Within N12, Pd₂Pt₂Ni₄SiGe₃ (Pm) (remark: doubtful: it includes the strain energy of another functional's geometry) is found to have a mixing enthalpy with respect to P21/m PdPtNi₂Ge₂ and P21/m PdPtNi₂Si₂ of -2.085 meV/atom.